Calculated properties

hexagonal Mn$_3$O$_5$Y (P6$_3$/mmc) | r²SCAN | compression modulus: 146 GPa
rhombohedral N$_6$ScSn$_2$Zr$_6$ (R-3m) | r²SCAN | compression modulus: 176 GPa
LiMgCd2InS5 (Pm) | r2SCAN+rVV10 | compression modulus: 38 GPa
tetragonal Bi$_2$HgNb$_5$Ta$_{10}$ (P4/mmm) | r²SCAN | compression modulus: 84 GPa
cubic AtFr (Pm-3m) | r2SCAN+rVV10 | compression modulus: 13 GPa
hexagonal Mn$_6$NaO$_{18}$Sr$_5$ (P6$_3$/mcm) | r²SCAN | compression modulus: 136 GPa
orthorhombic Lu$_2$Ni$_2$O$_7$ (Imma) | r2SCAN+U | compression modulus: 216 GPa
monoclinic HO$_4$PbV (Pc) | r2SCAN+rVV10 | compression modulus: 30 GPa
monoclinic HgTe$_4$Zn$_3$ (Pm) | r2SCAN+rVV10 | compression modulus: 49 GPa
trigonal N$_{24}$Y$_5$Zr$_{16}$ (P-3m1) | r²SCAN | compression modulus: 168 GPa
trigonal C$_6$Ge$_4$Hf$_{12}$PbTl (P3) | r²SCAN | compression modulus: 149 GPa
Cd7P2O4S6F4 (P-4) | r2SCAN+rVV10 | compression modulus: 41 GPa
Ti2RuSn (F-43m) | r²SCAN | compression modulus: 163 GPa
Cu5Au3Te (P4/nmm) | r²SCAN | compression modulus: 119 GPa
hexagonal InIrTh (P-62m) | r²SCAN | compression modulus: 133 GPa
orthorhombic Mn$_3$N (Pmma) | r²SCAN | compression modulus: 109 GPa
Y2Ni2S (R-3m) | GGA-PBEsol | compression modulus: 101 GPa
Mg3Al2Si3N8 (P21) | r2SCAN+rVV10 | compression modulus: 194 GPa
ScTaO4 (P-421m) | r²SCAN | compression modulus: 217 GPa
ZnBeS2 (P41212) | r2SCAN+rVV10 | compression modulus: 81 GPa
hexagonal C$_2$ClMoSc$_2$ (P6$_3$/mmc) | r²SCAN | compression modulus: 137 GPa
cubic Al$_2$LiRu (Fm-3m) | r²SCAN | compression modulus: 133 GPa
orthorhombic perovskite F$_3$HgK | r²SCAN | compression modulus: 53 GPa
tetragonal MgO$_4$TiV (P4$_1$22) | r2SCAN+U | compression modulus: 166 GPa